* La3Pt4Zn2Cd2 (Imm2, No. 44): BEEF-vdW (remark: doubtful: it includes the strain energy of another functional's geometry) energy of mixing from La3Pt4Zn4 and La3Pt4Cd4 in the Immm structure 11.92 meV/atom